DFT results

[r²SCAN+rVV10] a-SiO2 with OH coverage of 4.1 nm⁻², surface O atom (bonded to Si, and to Si of the adsorbate; 0.3 Å below the adsorbate-free surface's top heavy atom; one of 2 alike) beside the adsorbed product of the step O-H* + O-Si(nPr)(OMe)2* → (O)2Si(nPr)(OMe)* + MeOH (earlier: Si(nPr)(OMe)3 binds at O-H and loses OMe as MeOH), coverage 0.69 per nm² (remark: one small patch, and a learned potential made the glass; the surface is metastable, as it has a lower form; the product may have lower forms): bond length O-Si = 1.62 Å, bond length O-Si (to the adsorbate) = 1.63 Å